Calculated properties

the Rh-Ni-Cu compound Rh6NiCu in C2/m was studied in r2SCAN+rVV10, where its density of states within about 0.2 eV of the Fermi level equals 1.037 states/eV per atom, its spin polarisation near the Fermi level equals -18.71 % and its largest spin moment on one atom equals 0.928 μB.
CsIrF6 (cesium iridium fluoride) in R-3m was studied in PBEsol, where its density of states within about 0.2 eV of the Fermi level equals 0.969 states/eV per atom, its spin polarisation near the Fermi level equals -100 % and its largest spin moment on one atom equals 1.234 μB.
Within rVV10, Hf5ZrS3 (hafnium zirconium sulfide) in R3 is found to have a density of states within about 0.2 eV of the Fermi level of 0.287 states/eV per atom.
Within r²SCAN, Ti2Ag2CoCuAl2 in P-4m2 (on the lattice of Ti2Rh2CoCuAl2) is found to have a density of states within about 0.2 eV of the Fermi level of 0.527 states/eV per atom.
CaCoNiGe2 (calcium cobalt nickel germanide) in I-4m2 (biaxial ε∥ = -2%, (001) plane) was studied in PBEsol, where its density of states within about 0.2 eV of the Fermi level equals 0.701 states/eV per atom, its spin polarisation near the Fermi level equals 9.42 %, its largest spin moment on one atom equals 0.302 μB, its energy relative to the unstrained cell equals 5.389 meV/atom and its mean in-plane stress, positive in tension equals -2.399 GPa.
chromium gallium carbide MAX phase was studied in PBEsol, where its density of states within about 0.2 eV of the Fermi level equals 0.819 states/eV per atom, its shear modulus (Hill average) equals 130.7 GPa, its Young's modulus (Hill average) equals 322.8 GPa, its elastic constant C11 equals 355.5 GPa, its elastic constant C12 equals 91.54 GPa and its elastic constant C13 equals 142.5 GPa.
Within r²SCAN, the Ta-Mo-Ru-Co compound TaMoRu3Co3 in P-4m2 is found to have a density of states within about 0.2 eV of the Fermi level of 0.842 states/eV per atom.
Within r²SCAN, L12 TiPd3 (uniaxial strain ∥ [111]: -2.4%) is found to have a density of states within about 0.2 eV of the Fermi level of 0.491 states/eV per atom, a mean Fermi velocity of 2.320 10⁵ m/s, an energy relative to the unstrained cell of 8.438 meV/atom and a uniaxial stress, positive in tension of -7.597 GPa.